Computed values

At the hybrid DFT (HSE06) level, BaCm2F8 (C2/m) shows a calculated band-gap energy of 7.2 eV.